Computed values

According to rev-vdW-DF2, SnReS2Se2 [P3m1] has a mean atomic volume of 21.9 Å³/atom.